Computed values

DFT-PBEsol gives the (11-20) facet of silver copper fluoride AgCuF6 (R-3, #148) (film 7.9 angstroms in thickness) a mean distance to the closest neighbouring atom of 1.829 Å, a z_max − z_min of the slab's atomic positions of 7.948 Å and a shortest nearest-neighbor distance of 1.723 Å. DFT-r2SCAN predicts that the (010) surface of CaMg2Ir (Cmcm) (10.2 Å film) has a mean distance to the closest neighbouring atom of 2.748 Å, a z_max − z_min of the slab's atomic positions of 9.017 Å and a shortest nearest-neighbor distance of 2.663 Å. DFT-r2SCAN predicts that the (101) facet of platinum telluride PtTe (P42/mmc, #131) (film 10.2 angstroms in thickness) has a mean distance to the closest neighbouring atom of 2.552 Å, a z_max − z_min of the slab's atomic positions of 8.317 Å and a shortest nearest-neighbor distance of 2.494 Å. DFT-r2SCAN predicts that the (100) surface of YGe3 (Cmcm) (8.0 Å film) has a mean distance to the closest neighbouring atom of 2.574 Å, a z_max − z_min of the slab's atomic positions of 6.650 Å and a shortest nearest-neighbor distance of 2.417 Å. HSE06+D3 gives a sheet of Hf3Zr2SSe9 (Cm) (2 layers) a mean distance to the closest neighbouring atom of 2.639 Å, a vertical distance between the top and bottom atoms of 9.489 Å and an average interlayer spacing of 6.309 Å. DFT-r2SCAN gives the (100) facet of Y3Pd2 intermetallic (P4/mbm, #127) (film 15.4 angstroms in thickness) a mean distance to the closest neighbouring atom of 2.878 Å, a z_max − z_min of the slab's atomic positions of 13.84 Å and a shortest nearest-neighbor distance of 2.779 Å. DFT-HSE06 predicts that the (101) facet of Cs2GeCl4Br2 (I4/mmm, #139) (film 11.9 angstroms in thickness) has a mean distance to the closest neighbouring atom of 2.652 Å, a z_max − z_min of the slab's atomic positions of 9.195 Å and a shortest nearest-neighbor distance of 2.298 Å. DFT-PBEsol gives the (100) facet of barium copper chromium arsenide BaCuCrAs2 (I-4m2, #119) (film 4.1 angstroms in thickness) a mean distance to the closest neighbouring atom of 2.515 Å, a z_max − z_min of the slab's atomic positions of 4.991 Å and a shortest nearest-neighbor distance of 2.303 Å. DFT-r2SCAN predicts that the (100) surface of HfNbAg (P4/nmm) (5.1 Å film) has a mean distance to the closest neighbouring atom of 2.803 Å, a z_max − z_min of the slab's atomic positions of 3.515 Å and a shortest nearest-neighbor distance of 2.733 Å. DFT-r2SCAN predicts that the (100) facet of CaPd4In2 intermetallic (P42/mnm, #136) (film 3.9 angstroms in thickness) has a mean distance to the closest neighbouring atom of 2.671 Å, a z_max − z_min of the slab's atomic positions of 4.122 Å and a shortest nearest-neighbor distance of 2.547 Å. DFT-PBEsol predicts that a (110)-oriented film of Cs2Ga2As2O (thickness t ≈ 8 Å (ordered-cell indices), Rb substitution at the outermost Cs sites) has a mean distance to the closest neighbouring atom of 2.350 Å, a vertical distance between the top and bottom atoms of 6.972 Å and a distance from a substituted site to the nearest host atom in the film of 2.834 Å. DFT-PBEsol predicts that a (11-20) film of BaNiF6 (about 11 Å thick, with Cl for the outermost F) has a mean distance to the closest neighbouring atom of 2.009 Å, a vertical distance between the top and bottom atoms of 11.77 Å and a distance from a substituted site to the nearest host atom in the film of 2.346 Å. DFT-HSE06 gives the (010) facet of IrF4 (iridium(IV) fluoride) (Fdd2, #43) (film 9.5 angstroms in thickness) a mean distance to the closest neighbouring atom of 1.864 Å, a z_max − z_min of the slab's atomic positions of 11.23 Å and a shortest nearest-neighbor distance of 1.819 Å. DFT-r2SCAN predicts that the (100) facet of Ti2TaW2Mo4 intermetallic (C2/m, #12) (film 6.4 angstroms in thickness) has a mean distance to the closest neighbouring atom of 2.604 Å, a z_max − z_min of the slab's atomic positions of 5.316 Å and a shortest nearest-neighbor distance of 2.495 Å. DFT-r2SCAN gives the (110) facet of MgPd5Al4 intermetallic (P4/mmm, #123) (film 6.4 angstroms in thickness) a mean distance to the closest neighbouring atom of 2.577 Å, a z_max − z_min of the slab's atomic positions of 4.494 Å and a shortest nearest-neighbor distance of 2.457 Å. DFT-r2SCAN gives the (010) surface of BaAuSbTe3 (P21/m) (4.4 Å film) a mean distance to the closest neighbouring atom of 2.817 Å, a z_max − z_min of the slab's atomic positions of 3.595 Å and a shortest nearest-neighbor distance of 2.710 Å. DFT-r2SCAN gives the (110) facet of Ti3WCo2 intermetallic (P4/mmm, #123) (film 8.6 angstroms in thickness) a mean distance to the closest neighbouring atom of 2.495 Å, a z_max − z_min of the slab's atomic positions of 6.571 Å and a shortest nearest-neighbor distance of 2.368 Å. DFT-HSE06 gives the (11-20) facet of rubidium lanthanum selenide RbLaSe2 (R-3m, #166) (film 17.6 angstroms in thickness) a mean distance to the closest neighbouring atom of 3.075 Å, a z_max − z_min of the slab's atomic positions of 15.89 Å and a shortest nearest-neighbor distance of 2.863 Å. DFT-r2SCAN predicts that the (110) facet of Zr4NbZn5 intermetallic (P4/mmm, #123) (film 7.1 angstroms in thickness) has a mean distance to the closest neighbouring atom of 2.753 Å, a z_max − z_min of the slab's atomic positions of 5.074 Å and a shortest nearest-neighbor distance of 2.554 Å. DFT-PBEsol predicts that a (010) film of Pb3Sn2Se5 (about 9 Å thick ({100} on the underlying cubic axes), with Ge for the outermost Sn) has a mean distance to the closest neighbouring atom of 2.875 Å, a vertical distance between the top and bottom atoms of 5.990 Å and a distance from a substituted site to the nearest host atom in the film of 2.689 Å. r2SCAN+D3(BJ) predicts that a two-dimensional structure of Mo2ReSSe5 (Cm, #8) (1L) has a mean distance to the closest neighbouring atom of 2.453 Å, a vertical distance between the top and bottom atoms of 3.365 Å, a lattice parameter along the a axis of 5.740 Å and a cell length b of 9.775 Å. DFT-PBEsol predicts that the (110) facet of WMn2Ga intermetallic (P4/mmm, #123) (film 4.2 angstroms in thickness) has a mean distance to the closest neighbouring atom of 2.451 Å, a z_max − z_min of the slab's atomic positions of 2.861 Å and a shortest nearest-neighbor distance of 2.403 Å. DFT-r2SCAN gives the (0001) facet of Au2Ga2Sn intermetallic (P63/mmc, #194) (film 19.1 angstroms in thickness) a mean distance to the closest neighbouring atom of 2.637 Å, a z_max − z_min of the slab's atomic positions of 17.29 Å and a shortest nearest-neighbor distance of 2.571 Å. DFT-r2SCAN predicts that the (0001) facet of MnIr2Al4 intermetallic (R-3m, #166) (film 6.7 angstroms in thickness) has a mean distance to the closest neighbouring atom of 2.508 Å, a z_max − z_min of the slab's atomic positions of 5.099 Å and a shortest nearest-neighbor distance of 2.477 Å. DFT-r2SCAN gives the (100) facet of WCo2Ni intermetallic (I4/mmm, #139) (film 5.4 angstroms in thickness) a mean distance to the closest neighbouring atom of 2.436 Å, a z_max − z_min of the slab's atomic positions of 3.556 Å and a shortest nearest-neighbor distance of 2.397 Å. DFT-r2SCAN gives the (10-10) surface of Mg2Si (P-62m) (12.2 Å film) a mean distance to the closest neighbouring atom of 2.684 Å, a z_max − z_min of the slab's atomic positions of 10.51 Å and a shortest nearest-neighbor distance of 2.572 Å. DFT-HSE06 gives the (110) facet of magnesium cadmium telluride MgCdTe2 (Pmc21, #26) (film 11.9 angstroms in thickness) a mean distance to the closest neighbouring atom of 2.758 Å, a z_max − z_min of the slab's atomic positions of 9.829 Å and a shortest nearest-neighbor distance of 2.674 Å. r2SCAN+D3(BJ) predicts that a sheet of NbMoS3Se (Pm) (1 layer) has a mean distance to the closest neighbouring atom of 2.443 Å, a vertical distance between the top and bottom atoms of 3.246 Å, a lattice parameter along the a axis of 3.303 Å and a cell length b of 5.717 Å. DFT-r2SCAN predicts that the (001) facet of MnCo8 intermetallic (I4/mmm, #139) (film 5.2 angstroms in thickness) has a mean distance to the closest neighbouring atom of 2.445 Å, a z_max − z_min of the slab's atomic positions of 3.846 Å and a shortest nearest-neighbor distance of 2.426 Å. DFT-r2SCAN predicts that the (010) surface of YNbN2 (Pnma) (4.9 Å film) has a mean distance to the closest neighbouring atom of 2.047 Å, a z_max − z_min of the slab's atomic positions of 3.283 Å and a shortest nearest-neighbor distance of 1.920 Å. DFT-r2SCAN gives the (010) facet of Pd4Au3 intermetallic (Immm, #71) (film 9.9 angstroms in thickness) a mean distance to the closest neighbouring atom of 2.804 Å, a z_max − z_min of the slab's atomic positions of 7.952 Å and a shortest nearest-neighbor distance of 2.784 Å. DFT-r2SCAN gives the (100) surface of Pt8In (I4/mmm) (12.6 Å film) a mean distance to the closest neighbouring atom of 2.736 Å, a z_max − z_min of the slab's atomic positions of 11.04 Å and a shortest nearest-neighbor distance of 2.707 Å.